At the HSE06 level, a vacancy of Zn next to interstitial H in ZnTe in F-43m (remark: v_Zn–H_i(-3) is lower with its parts further apart) shows a M_tot (q = -3) of 0 Bohr magnetons.
At the HSE06 level, interstitial Ga paired with Be on the Ga site (Ga_i–Be_Ga) in monoclinic gallium sesquioxide (remark: Be_Ga–Ga_i(+2) has rearranged away from the named sites) shows a M_tot (q = +2) of 0 Bohr magnetons.
According to HSE06, F on O's site next to Y on Al's site in α-Al2O3 in R-3c (remark: some electrons of F_O–Y_Al(-2) may be the host's own) has a M_tot (q = -2) of 1 Bohr magnetons.
At the HSE06 level, an interstitial F atom paired with C on the O site (F_i–C_O) in m-hafnium(IV) oxide (remark: C_O–F_i can rearrange into a lower defect) shows a M_tot (q = 0) of 1 Bohr magnetons and a M_tot (q = -3) of 0 Bohr magnetons.
According to HSE06, an interstitial H atom paired with Zn on the Ga site (H_i–Zn_Ga) in indium gallium zinc oxide in P2/m, #10 (ordered alloy) has a M_tot (q = +1) of 1 Bohr magnetons and a M_tot (q = 0) of 0 Bohr magnetons.
According to HSE06, Ti on the Si site paired with Be on the Si site (TiSi–BeSi) in 4H-carborundum has a M_tot (q = -1) of 1 Bohr magnetons and a M_tot (q = -2) of 0 Bohr magnetons.
At the HSE06 level, Mn on Ga's site next to Si on Ga's site in wurtzite GaN in P63mc shows a M_tot (q = +2) of 3 Bohr magnetons, a M_tot (q = +1) of 4 Bohr magnetons and a M_tot (q = 0) of 5 Bohr magnetons.
At the HSE06 level, an interstitial C atom paired with an Al substitutional (C_i–Al_Si) in diamond cubic elemental silicon in Fd-3m, #227 (remark: Al_Si–C_i(+1) can rearrange into a lower defect; Al_Si–C_i can rearrange into a lower defect) shows a M_tot (q = +1) of 0 Bohr magnetons.